Computed values

According to DFT-r2SCAN, Pt3Te2 [R32] has a nearest-neighbour Pt–Te distance of 2.66 angstrom.
According to DFT-r2SCAN, AgCuGa2O4 [No. 187] has an elastic stiffness C11 of 260 GPa, an elastic stiffness C12 of 93.6 GPa, an elastic stiffness C13 of 92.1 GPa, an elastic stiffness C33 of 480 GPa and an elastic stiffness C44 of 18.6 GPa.